Computed values

Formula & System & Theory & Remark & Result \\
\hline
bare anatase TiO2(101) & ordered monolayer of the phosphonic acid C11H25O3P (R-PO(OH)2 → RPO3H* + H*, R = undecyl, H* on a surface anion), 2.58 molecules per nm², 1 per cell & optB88-vdW on rev-vdW-DF2 geometries & not checked against measurements & reaction energy per molecule (from the uncoated surface and the gas, negative if favourable) -3.56 eV \\
(100) face of bare copper & ordered monolayer of the sulfonic acid C12H26O3S (R-SO3H → RSO3* + ½ H2, R = dodecyl), packing density 3.94 molecules/nm², 1 per supercell & r²SCAN+rVV10 on rev-vdW-DF2 geometries & not checked against measurements & reaction energy per molecule (from the uncoated surface and the gas, negative if favourable) -2.61 eV; work function of the uncoated surface 4.66 eV \\
bare W(110) & ordered monolayer of the alkyne C6H10 (R-C≡CH → RCC* + ½ H2, R = butyl), 3.54 molecules per nm², 1 per cell & BEEF-vdW on rev-vdW-DF2 geometries & not checked against measurements & reaction energy per molecule (from the uncoated surface and the gas, negative if favourable) -3.64 eV; work function of the uncoated surface 5.05 eV \\
(-111) face of bare monoclinic HfO2 & ordered monolayer of the sulfonic acid C8H18O3S (R-SO3H → RSO3* + H*, R = octyl, H* on a surface anion), packing density 2.29 molecules/nm², 1 per supercell & r²SCAN+rVV10 on rev-vdW-DF2 geometries & not checked against measurements & reaction energy per molecule (from the uncoated surface and the gas, negative if favourable) -4.07 eV \\
(0001) face of bare ruthenium & ordered monolayer of the phosphonic acid C2H7O3P (R-PO(OH)2 → RPO3H* + ½ H2, R = ethyl), packing density 4.54 molecules/nm², 2 per supercell & rev-vdW-DF2 & not checked against measurements & reaction energy per molecule (from the uncoated surface and the gas, negative if favourable) -2.21 eV; reaction energy per area (from the uncoated surface and the gas, negative if favourable) -10.0 eV/nm²; work function of the uncoated surface 5.33 eV \\
(0001) face of bare cobalt & ordered monolayer of the thiol C4H10S (R-SH → RS* + ½ H2, R = butyl), packing density 5.44 molecules/nm², 2 per supercell & BEEF-vdW on rev-vdW-DF2 geometries & not checked against measurements & reaction energy per molecule (from the uncoated surface and the gas, negative if favourable) -1.43 eV; work function of the uncoated surface 5.14 eV \\
(110) face of bare molybdenum & ordered monolayer of the carboxylic acid C13H10O2 (R-COOH → RCOO* + ½ H2, R = biphenyl-4-yl), packing density 4.77 molecules/nm², 2 per supercell & optB88-vdW on rev-vdW-DF2 geometries & not checked against measurements & reaction energy per molecule (from the uncoated surface and the gas, negative if favourable) -3.17 eV \\
clean (111) facet of Cu2O & ordered monolayer of the amine C12H27N (R-NH2 → RNH2*, R = dodecyl), packing density 3.23 molecules/nm², 1 per supercell & BEEF-vdW on rev-vdW-DF2 geometries & not checked against measurements; a non-stoichiometric surface may be more stable; includes a rearrangement of the surface & reaction energy per molecule (from the uncoated surface and the gas, negative if favourable) -2.20 eV \\
bare α-Al2O3(0001) & ordered monolayer of the carboxylic acid C12H24O2 (R-COOH → RCOO* + H*, R = undecyl, H* on a surface anion), 5.11 molecules per nm², 1 per cell & r²SCAN+rVV10 on rev-vdW-DF2 geometries & not checked against measurements & reaction energy per molecule (from the uncoated surface and the gas, negative if favourable) -3.12 eV \\
(111) face of bare silver & ordered monolayer of the phosphonic acid C4H11O3P (R-PO(OH)2 → RPO3H* + ½ H2, R = butyl), packing density 3.97 molecules/nm², 2 per supercell & BEEF-vdW on rev-vdW-DF2 geometries & not checked against measurements & reaction energy per molecule (from the uncoated surface and the gas, negative if favourable) -1.01 eV; work function of the uncoated surface 4.67 eV \\